crystal  symmetry  case  theory  remark  result
(0 0 1) CuMnO3 surface  P-1  on: cation  r2SCAN+U  -  energy of adsorption of H2O at a metal or metalloid ion site -0.89 eV; energy of adsorption of NH3 at a metal or metalloid ion site -1.20 eV; E_ads(H2O) − E_ads(NH3) on a metal or metalloid ion 0.31 eV
(0001) ilmenite-type manganese metastannate surface  -  on: cation  r2SCAN+U  -  energy of adsorption of H2O at a metal or metalloid ion site -0.83 eV; energy of adsorption of NH3 at a metal or metalloid ion site -0.87 eV; E_ads(H2O) − E_ads(NH3) on a metal or metalloid ion 0.04 eV
(1 1 -2) GaRhV2O8 surface  C2/m  on: cation  r2SCAN+U  -  energy of adsorption of H2O at a metal or metalloid ion site -1.79 eV; energy of adsorption of NH3 at a metal or metalloid ion site -2.44 eV; E_ads(H2O) − E_ads(NH3) on a metal or metalloid ion 0.65 eV
(0001) HgMnTeO6 surface  P-31c  -  r2SCAN meta-GGA  -  energy of adsorption of H2O at a metal or metalloid ion site -1.11 eV; energy of adsorption of NH3 at a metal or metalloid ion site -1.62 eV; E_ads(H2O) − E_ads(NH3) on a metal or metalloid ion 0.51 eV
(0 1 0) LuWO4 surface  P2/c  -  r2SCAN+U  with the H2O split  energy of adsorption of H2O at a metal or metalloid ion site -1.23 eV; E_ads(H2O) − E_ads(NH3) on a metal or metalloid ion -0.11 eV
(1 0 1) Ni29Ir2O32 surface  Cm  -  r2SCAN+U  -  energy of adsorption of H2O at a metal or metalloid ion site -1.15 eV; energy of adsorption of NH3 at a metal or metalloid ion site -1.86 eV; E_ads(H2O) − E_ads(NH3) on a metal or metalloid ion 0.71 eV
gallium monoxide (GaO)  Pnnm  (1 0 0) surface plane, on: cation  r2SCAN meta-GGA  with the H2O split  energy of adsorption of H2O at a metal or metalloid ion site -1.43 eV; E_ads(H2O) − E_ads(NH3) on a metal or metalloid ion -0.25 eV
lanthanum heptatantalate (LaTa7O19)  P-6c2  (0001) surface plane  r2SCAN meta-GGA  with the H2O split  energy of adsorption of H2O at a metal or metalloid ion site -2.74 eV; E_ads(H2O) − E_ads(NH3) on a metal or metalloid ion -0.50 eV
(0 1 0) Ca3Ti5O12 surface  R-3c  -  r2SCAN+U  with the H2O split  energy of adsorption of H2O at a metal or metalloid ion site -2.51 eV; E_ads(CO) − E_ads(H2O) on a metal or metalloid ion 0.94 eV
(0 0 1) Mg13Ni4VO18 surface  C2/m  -  r2SCAN+U  -  energy of adsorption of H2O at a metal or metalloid ion site -0.67 eV; energy of adsorption of CO at a metal or metalloid ion site -1.26 eV; E_ads(CO) − E_ads(H2O) on a metal or metalloid ion -0.60 eV
(0 1 1) PtTi5O12 surface  P21212  on: cation  r2SCAN meta-GGA  -  energy of adsorption of H2O at a metal or metalloid ion site -2.06 eV; energy of adsorption of NH3 at a metal or metalloid ion site -2.72 eV; E_ads(H2O) − E_ads(NH3) on a metal or metalloid ion 0.66 eV
(0 0 1) HgMnTe3O12 surface  P2  on: cation  r2SCAN+U  -  energy of adsorption of H2O at a metal or metalloid ion site -1.07 eV; energy of adsorption of NH3 at a metal or metalloid ion site -1.86 eV; E_ads(H2O) − E_ads(NH3) on a metal or metalloid ion 0.79 eV
(1 0 -1) Al4SnO8 surface  P-1  on: cation  r2SCAN meta-GGA  with the H2O split  energy of adsorption of H2O at a metal or metalloid ion site -1.70 eV
Ga5Cr(BO3)6  P-1  (122) surface, on: cation  r2SCAN meta-GGA  -  energy of adsorption of H2O at a metal or metalloid ion site -1.53 eV; energy of adsorption of NH3 at a metal or metalloid ion site -1.84 eV; E_ads(H2O) − E_ads(NH3) on a metal or metalloid ion 0.32 eV
(1 0 0) cubic silver molybdate surface  -  on: cation  r2SCAN+U  -  energy of adsorption of H2O at a metal or metalloid ion site -0.55 eV; energy of adsorption of NH3 at a metal or metalloid ion site -0.81 eV; E_ads(H2O) − E_ads(NH3) on a metal or metalloid ion 0.26 eV
NiAs2O6  P-31m  (10-12) surface, on: cation, u: Ni 0  r2SCAN+U with 0 eV on Ni  -  energy of adsorption of H2O at a metal or metalloid ion site -1.26 eV; energy of adsorption of NH3 at a metal or metalloid ion site -1.64 eV; E_ads(H2O) − E_ads(NH3) on a metal or metalloid ion 0.38 eV
(01-12) AuCrO2 surface  R-3m  on: cation  r2SCAN+U  -  energy of adsorption of H2O at a metal or metalloid ion site -1.03 eV; energy of adsorption of NH3 at a metal or metalloid ion site -1.32 eV; E_ads(H2O) − E_ads(NH3) on a metal or metalloid ion 0.29 eV
Dy5Cr(BO3)6  P-3  (10-14) surface, on: cation  r2SCAN meta-GGA  -  energy of adsorption of H2O at a metal or metalloid ion site -1.37 eV; energy of adsorption of NH3 at a metal or metalloid ion site -1.49 eV; E_ads(H2O) − E_ads(NH3) on a metal or metalloid ion 0.12 eV
WO3  P212121  (011) surface, on: cation  r2SCAN+U  -  energy of adsorption of H2O at a metal or metalloid ion site -1.29 eV; energy of adsorption of NH3 at a metal or metalloid ion site -1.61 eV; E_ads(H2O) − E_ads(NH3) on a metal or metalloid ion 0.32 eV
NiRh2O4  Imma  (001) surface, on: cation  r2SCAN+U  -  energy of adsorption of H2O at a metal or metalloid ion site -1.33 eV; energy of adsorption of NH3 at a metal or metalloid ion site -1.78 eV; E_ads(H2O) − E_ads(NH3) on a metal or metalloid ion 0.45 eV
(0 1 0) Hf7SnV8W4O48 surface  P1  on: cation  r2SCAN meta-GGA  -  energy of adsorption of H2O at a metal or metalloid ion site -1.21 eV
(0 0 1) HgMnO3 surface  P-1  on: cation  r2SCAN+U  -  energy of adsorption of H2O at a metal or metalloid ion site -0.73 eV; energy of adsorption of NH3 at a metal or metalloid ion site -1.09 eV; E_ads(H2O) − E_ads(NH3) on a metal or metalloid ion 0.35 eV
(1 0 0) Ga12O17 surface  P-1  -  r2SCAN meta-GGA  with the H2O split  energy of adsorption of H2O at a metal or metalloid ion site -1.12 eV; E_ads(H2O) − E_ads(NH3) on a metal or metalloid ion 0.13 eV
Cr2Mo3O12  C2/c  (100) surface  r2SCAN+U  -  energy of adsorption of H2O at a metal or metalloid ion site -1.47 eV; energy of adsorption of NH3 at a metal or metalloid ion site -1.67 eV; E_ads(H2O) − E_ads(NH3) on a metal or metalloid ion 0.19 eV